Computed values

Q: What does vdW-DF2 give for NH3 on Ru(0001) precovered with 0.25 ML O in hcp sites, (2×2) cell (molecular adsorption, coverage 0.99 nm⁻²)?
A: The shortest bond from adsorbate N to surface Ru is 2.28 Å.